DFT results

We ran RPBE on a CaCu5-type Fe5Th(10-10) slab and found that its O adsorption energy (RPBE) is -2.473 eV.
When Ta5Ni8 (space group R-3m) is calculated with r²SCAN, the average volume per atom is 13.3 Å³ per atom.
We ran r2SCAN+rVV10 on a V3TaC2(110) slab (space group Imma, No. 74) and found that its E_vac − EF is 4.65 eV.
When KPtSb2 (space group Cmcm) is calculated with r2SCAN+rVV10, the bulk modulus is 60 GPa.
We ran r²SCAN on a Co2GdSi2(001) slab (space group I4/mmm, No. 139) and found that its surface energy is 1.77 J m⁻².
When hexagonal GaTe (space group P63/mmc) is calculated with rev-vdW-DF2, the net magnetic moment μ is 0.00 μ_B/atom.
When Sc9Te2 (space group Cmc21) is calculated with r2SCAN+rVV10, the crystallographic density Dx is 4.20 g cm⁻³, the E_compound − E_competing phases is 0 meV atom⁻¹, the energy of cohesion is 4.42 eV per atom and the D(EF) is 0.68 per eV per atom.
When AgGaTeSe (space group Cc) is calculated with r2SCAN+rVV10, the average volume per atom is 27.3 Å³ per atom.
When SnCu3P7 (space group P21/m, No. 11) is calculated with r2SCAN, without spin-orbit coupling, over all directions, the electron effective mass m* is 0.32 m_0.
When the (111) surface of ScCoC2 (space group P4/nmm) is calculated with r²SCAN, the r2SCAN molecular adsorption energy of NH3 is -1.03 eV.
We ran r2SCAN, without spin-orbit coupling, over all directions on Ag2GeO3 (space group P212121, No. 19) and found that its electron effective mass m* is 0.52 m_0.
We ran r2SCAN+rVV10 on Heusler Rh2CuSn (space group Fm-3m) and found that its mean energy for a set of vacant lattice sites is 1.28 eV.
We ran r²SCAN on a Zr8O2N(10-10) slab (space group P-3m1, No. 164) and found that its surface energy is 1.59 J m⁻².
When Pb7CuSn8Te16 (space group P1) is calculated with HSEsol, the crystallographic density Dx is 7.31 g cm⁻³ and the E_compound − E_competing phases is 28 meV atom⁻¹.
We ran r2SCAN+rVV10 on a Sn3Te2Se(10-12) slab (space group P-3m1, No. 164) and found that its surface energy is 0.34 J m⁻².
We ran r²SCAN on Fe4ScSi2 (space group Pnnm, No. 58) and found that its crystallographic density Dx is 5.85 g cm⁻³, its E_compound − E_competing phases is 18 meV atom⁻¹, its energy of cohesion is 4.96 eV per atom and its D(EF) is 0.49 per eV per atom.
We ran r2SCAN+U on Rh2O3(II)-type Fe2O3 (space group Pbcn, No. 60) and found that its energy to create one oxygen vacancy on a crystal facet is 2.83 eV.
When an InZn2Zr(110) slab (space group P4/mmm, No. 123) is calculated with r²SCAN, the surface energy is 1.50 J m⁻².
When Cu2As2O7 (space group C2/m, No. 12) is calculated with r²SCAN, the shear elastic modulus is 40 GPa and the Young's modulus is 103 GPa.
When the (12-32) surface of Y3MoO6 (space group R-3) is calculated with r²SCAN, the surface energy is 1.53 J m⁻².
When a Sc7MnY8O24(201) slab (space group P-1, No. 2) is calculated with r²SCAN, the ionization potential (IP) is 5.02 eV.
We ran HSEsol on Ta2BaO6 (space group P-31m, No. 162) and found that its average volume per atom is 15.3 Å³ per atom.
We ran HSE06 on FeSbSe (space group P21/c, No. 14) and found that its hole Fermi surface complexity factor (HSE06) is 5.5, its hole mass mh along the lowest-mass direction with the HSE06 hybrid functional is 0.39 m_0, its largest principal hole effective mass (HSE06) is 2.06 m_0, its minimum same-k energy spacing between the topmost valence band and the next near the valence band maximum in HSE06 is 0.03 eV, its assured p-type complexity factor at the HSE06 level is 2.1 and its assured hole DOS mass mdh calculated with the HSE06 hybrid functional is 1.28 m_0.
We ran r²SCAN on Ti9MgSc8B36 (space group R-3m, No. 166) and found that its bulk modulus is 222 GPa.